First-principles data

Crystal	Space group	Functional	Remark	Result	experiment
Cs2Gd2S3Se	P3m1	r2SCAN+rVV10	-	energy above the ground-state hull 3 meV atom⁻¹; atomisation energy per atom 4.86 eV per atom; ρ 5.23 g cm⁻³	-
Cl7Cs2Cu	I4/mmm	r2SCAN+rVV10 shifted to the HSE06 gap	-	real part of the refractive index at 589 nm with the electric field perpendicular to c 2.82; real part of the refractive index for E ∥ c at 589 nm 2.43	-
erbium hydroxide	P63/m	r2SCAN meta-GGA	4f levels left out	energy above the ground-state hull 0.0 meV atom⁻¹; ρ 6.24 g cm⁻³	density 6.15 g/cm³ (single crystal, X-ray)
ErGeSn	Cmcm	r2SCAN meta-GGA	-	mean Bader charge on erbium atoms 1.52 e; mean Bader charge on tin atoms -0.50 e; mean Bader charge on germanium atoms -1.02 e	-
CuGd3S7Si	P63	r2SCAN meta-GGA	-	cell volume per atom 21 Å3/atom	-
Ti6C2N	P42/mnm	r2SCAN meta-GGA	-	ε′(633 nm) 5.0; optical dielectric constant (imaginary part, 633 nm) 15	-
Mo2NbTa	F-43m	r2SCAN meta-GGA	-	Fermi-level density of states g(EF) in the presence of SOC 0.64 per eV per atom	-
Mg2InN	Cmcm	r2SCAN meta-GGA	-	orbital-resolved DOS at EF for In 5s (eV⁻¹ per In atom) 0.058; orbital-resolved DOS at EF for In 5p (eV⁻¹ per In atom) 0.29; orbital-resolved DOS at EF for N 2p (eV⁻¹ per N atom) 0.037	-
Ag3Cl2F6Fe	C2/m	r2SCAN+U	-	E_f -1.5 eV per atom	-
LaMgPd4Sc2	R-3m	r2SCAN meta-GGA	-	shear modulus G 26.5 GPa; Young's modulus E 71.6 GPa; Poisson's ratio 0.35; ρ 7.11 g cm⁻³; modulus of hydrostatic compression 75.1 GPa; universal anisotropy factor AU 0.72	-
Ag5Ga7Sr	Imm2	r2SCAN meta-GGA	-	orbital-resolved DOS at EF for Sr 4d (eV⁻¹ per Sr atom) 0.37; orbital-resolved DOS at EF for Ag 4d (eV⁻¹ per Ag atom) 0.054; orbital-resolved DOS at EF for Ga 4s (eV⁻¹ per Ga atom) 0.086; orbital-resolved DOS at EF for Ga 4p (eV⁻¹ per Ga atom) 0.27	-
boron trifluoride	P21/c	r2SCAN+rVV10	-	pressure derivative of the band gap 140 meV/GPa; calculated band-gap deformation potential dE_g/d ln V -1.52 eV; calculated hydrostatic deformation potential of the lowest direct gap (dE/d ln V) -2.03 eV; modulus of hydrostatic compression 10.9 GPa	-
Li8LuO6	R-3	r2SCAN meta-GGA	-	average Bader volume of Li 2.9 Å^3; average Bader volume of Lu 11.2 Å^3; average Bader volume of O 17.0 Å^3	-
As4SbY5	I4/m	r2SCAN+rVV10	-	reflectance at 450 nm 36 %; reflectance at 550 nm 36 %; reflectance at 633 nm 37 %; reflectance at 650 nm 38 %	-
EuGePt	P213	r2SCAN meta-GGA	-	average Bader volume of Eu 21.1 Å^3; average Bader volume of Pt 28.5 Å^3; average Bader volume of Ge 20.1 Å^3	-
barium zirconium borate	R-3	r2SCAN meta-GGA	-	E_f -3.2 eV per atom	-
Cu2NiY	R3m	r2SCAN meta-GGA	-	E_f -0.2 eV per atom	-
PZT 50/50	R3m	r2SCAN meta-GGA	-	in-plane (ab) hole effective mass 0.67 m_e; c-axis hole mass mh,c 0.81 m_e	-
F3SSr3	R-3	r2SCAN meta-GGA	-	in-plane (ab) hole effective mass 3.6 m_e; c-axis hole mass mh,c 6.5 m_e	-
F6K2Te	P42/mnm	r2SCAN + SOC	-	spin splitting of the valence band 0.00 meV; valence-band spin-splitting coefficient α 0.00 eV Å; spin splitting ΔCB 0.00 meV; conduction-band spin-splitting coefficient α 0.00 eV Å	-
Ag2MgP2S6	C2/c	r2SCAN shifted to the HSE06 gap	-	energy at which direct absorption first reaches 1 per micrometre 3.91 eV; calculated absorption onset relative to the band gap 0.37 eV; energy at which direct absorption first reaches 10 per micrometre 4.13 eV; α_direct at λ = 589 nm 0.00 per μm; limiting efficiency of a 0.5-micrometre-thick solar cell based on the direct absorption spectrum 0.2 %	-
Al2Sb6Sr5	Pbam	r2SCAN+rVV10	-	mean Bader charge on strontium atoms 1.40 e; mean Bader charge on aluminum atoms 1.50 e; mean Bader charge on antimony atoms -1.67 e	-
C2RhY	Amm2	r2SCAN meta-GGA	-	mean Bader charge on yttrium atoms 1.91 e; mean Bader charge on rhodium atoms -0.27 e; mean Bader charge on carbon atoms -0.82 e	-
C22H18Cl2N2Pd	P-1	r2SCAN+rVV10	-	mean Bader charge on nitrogen atoms -1.27 e; mean Bader charge on hydrogen atoms 0.07 e; mean Bader charge on palladium atoms 0.73 e; mean Bader charge on carbon atoms 0.07 e; mean Bader charge on chlorine atoms -0.57 e	-